Within r2SCAN ΔSCF on r2SCAN+rVV10 geometries, a C atom (in C8H18N2W; bonded to N and 3 C; one of 2 alike) of the adsorbed product of the step O-H* + O-W(NtBu)2(NMe2)* → (O)2W(NtBu)2* + HNMe2 (earlier: W(NtBu)2(NMe2)2 binds at O-H and loses NMe2 as HNMe2) on am-SiO2 with a surface OH concentration of 4.1 per nm² (coverage 0.69 × 10¹⁴ cm⁻²) (remark: its lab check passed, but had no case like this; one small patch, and a learned potential made the glass; the surface is metastable, as it has a lower form; the product may have lower forms) is found to have a core-level C 1s binding energy (from the vacuum level of the adsorbate-free surface, calibrated to one measured line) of 291.04 eV.
A F dopant on an O site in alpha-Ga2O3 (space group R-3c) (q = +1, n_def = 1 × 10²⁰ cm⁻³, no scattering by free carriers) was studied in r2SCAN + T-matrix and Boltzmann transport (remark: this method missed its lab check on dopants that give free carriers; the defect's scattering is probably a little low), where its lattice thermal conductivity at 300 K (perpendicular to c) equals 15.5 W/(m K) and its lattice thermal conductivity at 300 K (along c) equals 16.4 W/(m K).
the process ZrCl4(g) + e⁻ → ZrCl3(g) + Cl⁺(g) + 2e⁻ was studied in r2SCAN-D4//ωB97X-D3(BJ) (remark: not checked against measurements), where its thermochemical threshold energy at 0 K equals 17.97 eV.
regular hafnium-oxygen bond near the interface of amorphous HfO2 on amorphous In2O3 (2.0 Å into the amorphous HfO2 from interface 1, total charge 0, reaction: Hf-O + H2O → Hf-OH + H-O) was studied in r2SCAN+rVV10 + transition-state theory with a kT/h prefactor (remark: one path at one site in one model; the bonds that change differ from those named; may include a change elsewhere in the stack; not checked against measurements), where its log10 of the zero-point-corrected forward rate per second (at 125 °C) equals -3.6, its log10 of the zero-point-corrected forward rate per second (at 400 °C) equals 3.4, its log10 of the zero-point-corrected reverse rate per second (at 125 °C) equals -4.6 and its log10 of the zero-point-corrected reverse rate per second (at 400 °C) equals 2.8.
Within rev-vdW-DF2, adsorbed CO on CoSi(100) (mixed Co/Si termination, 13.7 Si/nm² preadsorbed) (lateral cell area: 1.17 nm²) (remark: this method missed its lab check on clean surfaces; an adsorbed state may be short-lived) is found to have an adsorption energy (negative if bound) of -0.50 eV and a change in adsorption energy from the clean surface (positive if weaker) of 1.59 eV.
Within HISS, a-InGaZnO4:Cl_i (at a site where it relaxes in charge state -1 to a chloride ion with one Cl–Zn bond of 2.42 Å and two Cl–In bonds of 2.95 and 2.96 Å, Fermi level at the CBM, relative to ½Cl2) (remark: a learned potential made the glass; not checked against measurements; one site in one model) is found to have a formation energy (charge -1) of -0.69 eV.
the gas-phase dissociative ionization e⁻ + GaMe2(O2CH) → GaMe2⁺ + O2CH + 2 e⁻ was studied in ωB97M-V//ωB97X-D3(BJ) (remark: not checked against measurements), where its thermochemical threshold energy at 0 K equals 11.00 eV.
Within rev-vdW-DF2, Al(N(CH3)2)3Br adsorbed on the Al-terminated Al3Ti(110) surface is found to have a shortest bond from adsorbate Al to surface Al of 3.11 Å, a shortest bond from adsorbate N to surface Al of 2.06 Å, a Al-Br bond length within the adsorbate of 2.37 Å, a longest Al-N bond length within the adsorbate of 2.02 Å and a longest C-N bond length within the adsorbate of 1.50 Å.
the deprotonation of aqueous [Ru(C3H4N2)(H2O)5]³⁺ to give [Ru(C3H4N2)(OH)(H2O)4]²⁺ and H⁺ (ligand, in any protonation state: pyrazole) was studied in r2SCAN-D4/SMD//B3LYP-D4 with 12 explicit outer waters (remark: the same calculation in ωB97M-V/SMD missed its lab check; the method's mean absolute error on like measurements is 2.6 log units), where its pKa at 25 °C equals 0.3.
Within rev-vdW-DF2, the reaction SiHN(C(CH3)(NCH(CH3)2))(CH(CH3)2)* → iPr-amd* + SiH* on Ni/Si-terminated NiSi(010) (axes b < a < c) (iPr-amd: N,N'-diisopropylacetamidinate) (remark: this method missed its lab check) is found to have an activation barrier from the adsorbed reactant of 0.17 eV.
Within ωB97M-V//ωB97X-D3(BJ), the gas-phase dissociative ionization e⁻ + PhCF3 → C7H5F2 (SMILES F[C](F)c1ccccc1) + F⁺ + 2 e⁻ (parent molecule: trifluoromethylbenzene) is found to have a thermochemical threshold energy at 0 K of 22.52 eV.
Within scalar-relativistic ωB97M-V, a pair of neutral H and Hf atoms in vacuum (state: lowest found, energy reference: free atoms) (remark: not checked against measurements; lacks spin-orbit coupling, which matters here) is found to have an interaction energy (0.45 Å apart) of 171.5 eV, an interaction energy (0.5 Å apart) of 126.5 eV, an interaction energy (0.6 Å apart) of 71.19 eV, an interaction energy (0.7 Å apart) of 41.61 eV, an interaction energy (0.8 Å apart) of 24.93 eV and an interaction energy (0.9 Å apart) of 14.97 eV.
a pair of neutral C and O atoms in vacuum (lowest-lying state found, central collision (b = 0), energy in the centre-of-mass frame) was studied in scalar-relativistic PBE0 (remark: not checked against measurements), where its distance of closest approach (at 1 eV) equals 0.824 Å, its distance of closest approach (at 3 eV) equals 0.808 Å, its distance of closest approach (at 10 eV) equals 0.762 Å, its distance of closest approach (at 30 eV) equals 0.679 Å, its distance of closest approach (at 100 eV) equals 0.542 Å and its distance of closest approach (at 300 eV) equals 0.3822 Å.
Within B2GP-PLYP-D3(BJ)//ωB97X-D3(BJ), the gas-phase dissociative electron attachment e⁻ + Et2S2 → CH3CHSSCH2CH3⁻ + H (parent molecule: diethyl disulfide) (remark: not checked against measurements) is found to have a thermochemical threshold energy at 0 K of 2.30 eV.
Within DD-r2SCAN, a Mn dopant on a Si site in beta-Si3N4 (space group P63/m) (net magnetization 2 μB (q = +1), 3 μB (q = 0)) (remark: from an extrapolated curve; such barriers missed their lab check, and real ones can be far lower) is found to have a classical capture barrier from the configuration-coordinate curves (hole capture at charge 0) of 0.01 eV.
Within HISS + transition-state theory with a kT/h prefactor, a Si dangling bond (back-bonded to two Ge and one O) near the HfO2/SiO2/Si0.75Ge0.25(001) interface with Si0.75Ge0.25 strained to Si (0.4 Å into the Si0.75Ge0.25 from interface 4, the lower (001) face of Si0.75Ge0.25 against SiO2, total charge +1, reaction: Si-H + H on an anion → bare Si + H2) (remark: one path at one site in one model; the reactants have a lower arrangement; the same calculation in HSE06 missed its lab check) is found to have a log10 of the zero-point-corrected forward rate per second (at 125 °C) of 2.3 and a log10 of the zero-point-corrected forward rate per second (at 400 °C) of 6.9.
a freestanding ZrO2 membrane with (100) faces and 6 cation layers, derived from the monoclinic P21/c polymorph (under -3% biaxial strain, clean surfaces) was studied in HSE06 on r2SCAN+rVV10 geometries (remark: not checked against measurements; the k-mesh can miss a band edge), where its electron affinity (from the bulk band edge, mean of both faces) equals 2.88 eV.
Within ωB97M-V/SMD//B3LYP-D4, the first transition state for Si-N bond breaking in silicon nitride wet etching (cluster model Si(NH2)3-NHSiH3, aqueous, H2O attack assisted by HF) (3 further explicit waters, etchant at 1 mol/L, associative path; at this point: Si-O forms) is found to have a Si-N Wiberg bond order (bond to the leaving group) of 0.78, an intrinsic atomic orbital charge on the central Si of 1.73 e, an intrinsic atomic orbital charge on the leaving N of -1.21 e and a Si-O Wiberg bond order (forming bond) of 0.20.
Within scalar-relativistic PBE0, a pair of neutral Rb and Sn atoms in vacuum (state: lowest found, energy reference: free atoms) (remark: not checked against measurements) is found to have an interaction energy (2.2 Å apart) of 2.991 eV, an interaction energy (2.4 Å apart) of 1.126 eV, an interaction energy (2.6 Å apart) of -0.130 eV and an interaction energy (2.8 Å apart) of -0.845 eV.
the gas-phase DEA channel AlCl3(AsH3) + e⁻ → AlCl2(AsH3)⁻ (as loosely bound fragments) + Cl was studied in PBE0-D3(BJ)//ωB97X-D3(BJ) (remark: not checked against measurements), where its thermochemical threshold energy at 0 K equals 3.14 eV.
Within rev-vdW-DF2//r2SCAN+rVV10, the reaction Ru(EtCp)* + H2 → RuH(EtCp)* + H* (with that H on an atom that held the fragment) on a-HfO2 (6.7 OH/nm²) after the reaction O-H* + Ru(EtCp)2 → O-Ru(EtCp)* + EtCpH (slab cell with a surface area of 1.19 nm²) (remark: not checked against measurements; one patch of a glass that a learned potential made; the reference surface relaxed to a lower form) is found to have a transition-state energy (relative to the separated reactants) of 0.58 eV and a reaction energy (from the separated reactants to the adsorbed products) of 0.56 eV.
a free-standing (110) film of 7 cation layers cut from cubic (fluorite, Fm-3m) CeO2 (bare) was studied in HSE06 on r2SCAN+rVV10 geometries (remark: not checked against measurements; the k-mesh can miss a band edge), where its ionisation energy (mean of both faces) equals 5.62 eV, its electron affinity (mean of both faces) equals 2.61 eV and its theoretical band gap (counting any surface states) equals 3.01 eV.
the reaction RuCl4* + AlH2* → AlH2Cl* + RuCl3* on the Al-terminated RuAl(100) surface was studied in optB88-vdW//rev-vdW-DF2 (remark: the same calculation in rev-vdW-DF2 missed its lab check), where its activation barrier from the separately adsorbed reactants equals 0.69 eV.
Lu vacancy in Al3Lu (space group Pm-3m) was studied in r2SCAN + defect scattering theory (remark: not checked against measurements), where its residual resistivity in the dilute limit equals 12.5 μΩ cm per at.%.